Computed values

* zinc monosulfide (ZnS) (F-43m, No. 216), glide on (111) with slip vector 1/6[11-2], in the glide set, under 2% tensile biaxial strain in the plane: r2SCAN meta-GGA magnitude of the slip displacement vector 2.245 Å